Simulation summary

CaZnCdGaAl in C2 by r²SCAN+D3(BJ)-ATM (remark: doubtful: it includes the strain energy of another functional's geometry) -> energy of mixing from CaZn2GaAl and CaCd2GaAl in the Imm2 structure 17.26 meV/atom